Calculated properties

crystal & space group & functional & remark & polycrystalline P-wave velocity [km/s] & transverse sound velocity v$_{t}$ of the polycrystalline aggregate [km/s] & θ$_{D}$ from elastic constants [K] & experiment \\
\hline
Ni$_{3}$N (nickel nitride) & P$\bar{6}$m2 & PBEsol & - & 6.331 & 3.197 & 505.7 & - \\
CrSnS$_{2}$ & R$\bar{3}$m & PBEsol & not the ground state & 4.496 & 2.096 & 258.1 & - \\
SnGe$_{4}$Se$_{6}$ & C2/m & PBEsol & - & 3.683 & 2.107 & 245.3 & - \\
Mn$_{2}$InGe & P4/mmm & r2SCAN & doubtful: it relaxed to a cell whose proportions differ from the given one's by over 8% & 2.945 & 1.233 & 161.2 & - \\
NbZr2CN2 & Imm2 & PBEsol & - & 8.192 & 4.786 & 697.9 & - \\
LaRuNi & Imma & PBEsol & - & 4.367 & 1.911 & 249.8 & - \\
Zn$_{2}$Hf$_{2}$SO$_{5}$ & P1 & HSE06 & - & 5.836 & 2.984 & 423.9 & - \\
MoRh & P4/mmm & PBEsol & - & 6.653 & 3.720 & 508.4 & - \\
YScGa$_{2}$O$_{4}$Se$_{2}$ & I4mm & PBEsol & - & 5.785 & 3.078 & 409.9 & - \\
BaLaGa$_{2}$O$_{6}$ & Fm$\bar{3}$m & SevenNet-l3i5 (machine-learned potential) & - & 5.992 & 3.157 & 451.7 & - \\
ScCuIn & F$\bar{4}$3m & SevenNet-l3i5 (machine-learned potential) & - & 3.766 & 1.630 & 199.9 & - \\
VPd$_{2}$Au & Fmmm & PBEsol & - & 4.881 & 2.537 & 344.9 & - \\
Zn$_{2}$Ge & Fm$\bar{3}$m & PET-MAD-S 1.6 (machine-learned potential) & - & 4.008 & 1.967 & 252.0 & - \\
Hf$_{2}$IrNi$_{3}$ & R$\bar{3}$m & PBEsol & - & 4.981 & 2.668 & 367.5 & - \\
CsTlInNbTe$_{4}$ & I222 & PBEsol & - & 2.027 & 0.987 & 98.90 & - \\
WCuAl & Imma & PBEsol & - & 5.863 & 3.395 & 474.4 & - \\
fluorite calcium fluoride & - & PBEsol & - & 6.626 & 3.598 & 505.0 & longitudinal speed of sound = 6.667 km/s (fluorite, 298 K, Hill average of single-crystal constants, pulse ultrasonic), transverse speed of sound = 3.62 km/s (fluorite, isotropic polycrystalline average), Debye temperature = 474 K (representative value) \\
ordered Na$_{2}$AgBr$_{2.5}$Cl$_{0.5}$ & Cmmm & PBEsol & - & 3.215 & 1.675 & 192.9 & - \\
Hf$_{3}$RuCN$_{3}$ & Pm$\bar{3}$m & MACE-MPA-0 (machine-learned potential) & - & 5.928 & 3.297 & 484.3 & - \\
TiMoZn$_{4}$ & F$\bar{4}$3m & SevenNet-0 (machine-learned potential) & - & 4.943 & 2.398 & 329.7 & - \\
Cu$_{3}$PSe$_{4}$ (copper selenophosphate) & P$\bar{4}$3m & PET-OMAD-S (machine-learned potential) & - & 4.445 & 2.234 & 274.7 & - \\
IrRhZnGa & F$\bar{4}$3m & PET-MAD-S 1.6 (machine-learned potential) & - & 4.947 & 2.688 & 375.1 & - \\
ordered Sc$_{2}$Mo$_{0.5}$W$_{0.5}$N$_{4}$ & F222 & PBEsol & - & 6.526 & 3.281 & 470.4 & - \\
Ba$_{2}$AuP & Fm$\bar{3}$m & PET-OMat-S (machine-learned potential) & - & 3.034 & 1.669 & 175.4 & - \\